Computed values

triclinic C8H10BrNO (#2) by r²SCAN+rVV10 → elastic constant (C45) -2.1 GPa, elastic constant (C46) 1.5 GPa, elastic constant (C56) -0.7 GPa
Ba2(TeO2)(TeO3) (Pm) by r2SCAN → elastic constant (C46) 5.9 GPa